First-principles data

Calculations on the (113) surface of tetragonal C2 N1 Ti6 in #136 with r²SCAN yield a surface energy of 2.66 J/m2.
Calculations on hexagonal Nb1 Si4 Ta1 in #181 with r²SCAN yield a net magnetic moment of 0.00 μB/atom.
Calculations on monoclinic Al2 Ca1 Mg1 N6 Sn2 in #8 with HSE yield a theoretical band gap of 2.34 eV.
With r²SCAN, we obtain for cubic B1 Pt12 Sc4 in #229 a density of 16.06 g/cm³, an energy above competing phases of -50 meV/atom, a cohesive energy of 6.44 eV/atom and a states at Fermi level of 0.31 per eV per atom.